First-principles data

Crystal, System, Method, Remark, "Surface reaction energy ΔE, each adsorbate in its own cell [eV]"
elementary step *SiOC(CF3)(CHC(CF3)(O)) → *hfac + *Si over Ru(0001), hfac: hexafluoroacetylacetonate, RPBE//rev-vdW-DF2, not checked against measurements, 0.01